r²SCAN with spin–orbit coupling predicts that holes in delafossite CuNbN2 (remark: The undoped crystal's own electrons and holes change the coefficient by 10 μV/K or more up to 10¹⁸ per cm³ at 600 K and up to 10¹⁹ at 900 K, and the second set's often at heavier doping and lower temperature too. Those values hang on the gap, and on giving electrons and holes the same relaxation time. r2SCAN usually makes a gap too narrow. HSE06 gives these bands a gap of 1.12 eV) has a Seebeck coefficient α for a doping density of 1e+18/cm³ at 300 K of 358 μV K⁻¹, a Seebeck coefficient α for a doping density of 1e+19/cm³ at 300 K of 183 μV K⁻¹, a Seebeck coefficient α for a doping density of 1e+20/cm³ at 300 K of 73 μV K⁻¹ and a Seebeck coefficient α for a doping density of 1e+21/cm³ at 300 K of 78 μV K⁻¹.
r2SCAN meta-GGA predicts that ScGe2TaO8 [I-4m2] (remark: signs depend on the cell's orientation) has a clamped-ion electro-optic coefficient r51 of -0.33 pm/V and a clamped-ion electro-optic coefficient r13 of -0.37 pm/V.
r2SCAN meta-GGA gives SrZnV2O7 [P21/c] a high-frequency edge of the phonon DOS of 994 cm^-1, a highest LO phonon frequency at Γ of 989 cm^-1, a phonon band centre of 376 cm^-1, a Debye temperature from the mean phonon frequency of 721 K, a largest gap in the vibrational density of states (VDOS) of 124 cm^-1 and a ZPVE of 69.9 meV/atom.
r2SCAN meta-GGA predicts that YAs3O9 [Cc] has an electron Fröhlich coupling constant of 2.65, an electron polaron binding energy Ep of 163 meV, a polaron-renormalized electron effective mass of 1.1 m0, a hole Fröhlich coupling constant of 7.35 and an effective longitudinal optical phonon frequency of 59 meV.
r2SCAN meta-GGA gives BaLa2CoS5 [I4/mcm] an average Ba vibrational frequency ωav of 71 cm^-1, an average La vibrational frequency ωav of 109 cm^-1, an average Co vibrational frequency ωav of 185 cm^-1 and an average S vibrational frequency ωav of 208 cm^-1.
r²SCAN+rVV10 gives ZnIn2Se4 [P-42m] (T/K = 300) a κL along a in a single 100 nm grain of 3.5 W m⁻¹ K⁻¹, a lattice contribution to the thermal conductivity along b within one grain of size 100 nm of 3.5 W m⁻¹ K⁻¹ and a phonon thermal conductivity in the c direction inside one 100 nm grain of 3.3 W m⁻¹ K⁻¹.
r2SCAN meta-GGA gives the Mn 2p core level of MnGa4 [Im-3m] (reference: ferromagnetic MnP, in space group 62) a binding energy below the Fermi energy of 638.71 eV, a core-electron binding energy shift (ΔCEBE) of 0.01 eV, an initial-state contribution to the binding energy shift of -0.21 eV and a final-state contribution to the CLS of 0.22 eV.
HSE06 with spin–orbit coupling gives electrons in AgAlGeTe4 [I-4] a Seebeck coefficient α for a doping density of 1e+18/cm³ at 300 K of -378 μV K⁻¹, a Seebeck coefficient α for a doping density of 1e+19/cm³ at 300 K of -190 μV K⁻¹ and a Seebeck coefficient α for a doping density of 1e+20/cm³ at 300 K of -59 μV K⁻¹.
PBEsol with spin–orbit coupling gives Ir [P63/mmc] a median phonon energy weighted by contribution to the resistivity at 77 K of 17 meV.
r²SCAN with spin–orbit coupling predicts that Ba3Sr3As4P2 [P-62m] (remark: The undoped crystal's own electrons and holes change the coefficient by 10 μV/K or more up to 10¹⁸ per cm³ at 600 K and up to 10¹⁹ at 900 K, and the second set's often at heavier doping and lower temperature too. Those values, of which some even have their sign reversed, hang on the gap, and on giving electrons and holes the same relaxation time. r2SCAN usually makes a gap too narrow. HSE06 gives these bands a gap of 0.87 eV) has a σa/τ (undoped, 300 K) of 1.5e-05 ×10¹⁸ per Ω m s, a σa/τ (undoped, 600 K) of 0.0084 ×10¹⁸ per Ω m s, a σa/τ (undoped, 900 K) of 0.085 ×10¹⁸ per Ω m s, an intrinsic c-axis conductivity per unit relaxation time (σc/τ) at T = 300 K of 8.5e-05 ×10¹⁸ per Ω m s, an intrinsic c-axis conductivity per unit relaxation time (σc/τ) at T = 600 K of 0.054 ×10¹⁸ per Ω m s and an intrinsic c-axis conductivity per unit relaxation time (σc/τ) at T = 900 K of 0.66 ×10¹⁸ per Ω m s.
r²SCAN+U+rVV10 gives KMgMnCl6 [C2/c] (T/K = 300) a median speed of the phonons responsible for heat conduction along the hardest heat-flow direction of 1.1 km s⁻¹ and a median phonon lifetime (heat-carrying modes, minimum-κ direction) of 3.1 ps.
r2SCAN meta-GGA gives GaAlP2 [I-42d] a highest longitudinal piezoelectric constant e of 0.08 C m⁻², a largest longitudinal piezoelectric charge coefficient of 0.5 pC/N, a largest shear component of the piezoelectric strain tensor of 0.9 pC/N, a magnitude of the hydrostatic piezoelectric strain constant of 0.0 pC/N, a longitudinal piezoelectric g constant maximised over direction of 5.9 mV m/N and a highest thickness coupling coefficient k_t² of 0.0 %.
r2SCAN meta-GGA predicts that PrVO4 [I41/amd] has an averaged Pr self-IFC of 211 N/m, an averaged V self-IFC of 810 N/m and an averaged O self-IFC of 235 N/m.
HSE06 with spin–orbit coupling predicts that holes in trigonal Ge2Sb2Te5 has a maximum S²σ/τ at 300 K of 14 ×10¹⁰ W/(m K² s), a maximum S²σ/τ at 600 K of 16 ×10¹⁰ W/(m K² s) and a maximum S²σ/τ at 900 K of 10 ×10¹⁰ W/(m K² s).
r²SCAN+U and HSE06 predicts that SrLaMnTaO6 [Pc] (remark: signs depend on the cell's orientation) has a piezoelectric matrix element d11 (strain-charge form) of -1.5 pC/N, a piezoelectric matrix element d12 (strain-charge form) of 0.5 pC/N, a piezoelectric matrix element d13 (strain-charge form) of 0.1 pC/N, a piezoelectric matrix element d15 (strain-charge form) of 2.4 pC/N, a piezoelectric matrix element d24 (strain-charge form) of -4.0 pC/N and a piezoelectric matrix element d26 (strain-charge form) of -2.9 pC/N.
r2SCAN meta-GGA gives Ca2CdTeO6 [P21/c] an averaged Ca self-IFC of 125 N/m, an averaged Cd self-IFC of 149 N/m, an averaged Te self-IFC of 737 N/m and an averaged O self-IFC of 199 N/m.
r2SCAN meta-GGA gives BaSrCaWO6 [F-43m] (remark: has imaginary modes) a largest imaginary phonon frequency of -150 cm^-1 and a high-frequency edge of the phonon DOS of 861 cm^-1.
r²SCAN with spin–orbit coupling gives SrCaS6 [C2] a thermoelectric power of the undoped crystal at 600 K with density-of-states scattering of 636 μV K⁻¹ and a thermoelectric power of the undoped crystal at 900 K with density-of-states scattering of 567 μV K⁻¹.
r2SCAN meta-GGA gives PdNb2O6 [C2/c] (T/K = 300) a frequency below which phonons contribute 50% of κL of 63 cm^-1 and a frequency below which phonons contribute 90% of κL of 187 cm^-1.
Experimentally, RuS2 (Pa-3) has a formation enthalpy of -47 kcal/mol (298 K). r2SCAN meta-GGA gives pyrite-type RuS2 [Pa-3] a heat of formation of -0.70 eV per atom.
PBEsol+U gives CuV3O8 [Cm] an elastic constant C44 of 26.9 GPa, an elastic constant C55 of 20.2 GPa, an elastic constant C66 of 23.9 GPa, an elastic constant C15 of 10.6 GPa, an elastic constant C25 of -1.3 GPa and an elastic constant C35 of 4.3 GPa.
r²SCAN+rVV10 predicts that Ba3Mg2Cu2Sb4 [P-3m1] (T/K = 300) has a 100 × F_cubic/F_harmonic at classical thermal displacements of 21, a four-phonon percentage of the total scattering rate of heat-carrying phonons of 8 and a coherence contribution to lattice thermal conductivity in percent of 4.
r²SCAN with spin–orbit coupling gives electrons in YSbF8 [P21/m] a Seebeck coefficient α for a doping density of 1e+18/cm³ at 900 K of -630 μV K⁻¹, a Seebeck coefficient α for a doping density of 1e+19/cm³ at 900 K of -432 μV K⁻¹, a Seebeck coefficient α for a doping density of 1e+20/cm³ at 900 K of -240 μV K⁻¹ and a Seebeck coefficient α for a doping density of 1e+21/cm³ at 900 K of -80 μV K⁻¹.
HSE06 with spin–orbit coupling predicts that holes in antiperovskite Sc3TlC has a peak thermoelectric power factor per relaxation time at 600 K for a thermopower magnitude of 100 μV/K or more of 18 ×10¹⁰ W/(m K² s).